Simulation summary

- MgGeO$_3$ ilmenite: optB86b-vdW E$_f$ -2.31 eV/atom; vs observed: MgGeO3 (phase not stated): formation enthalpy -1208.3 kJ/mol (298 K)
- Tb(SeO3)F [P21/m]: HSE06, of the electrons alone, at long wavelengths birefringence 0.207, index of refraction (n) 1.640
- triclinic MoCd$_8$Hg$_3$Te$_{12}$ [P1]: r²SCAN+rVV10 theoretical density 6.28 g/cm3, formation energy ΔE$_{cp}$ relative to the most competing phases 116 meV/atom, cohesive energy E$_c$ 2.33 eV/atom
- orthorhombic ordered TiGe$_{0.5}$Si$_{1.5}$(112) surface [Pmmn]: DFT (r2SCAN) surface energy 1.56 J m-2
- trigonal NbHf$_2$C$_3$(01-14) surface [P-3m1]: DFT (r2SCAN) surface energy 1.70 J m-2
- orthorhombic IrS$_2$ [Pnma]: the study of doping limits (r²SCAN, against HSE06's band edges) CBM energy minus n-type Fermi-level pinning energy -0.52 eV, p-type dopability limit above the valence band edge -0.81 eV
- cubic MgKBO$_3$ [P2$_1$3]: r²SCAN+U, scaled to measurement Mn²⁺ luminescence energy from r2SCAN+U 1.94 eV
- orthorhombic PbMgCa [Pnma]: r²SCAN+rVV10 volume per atom 27.4 Å^3/atom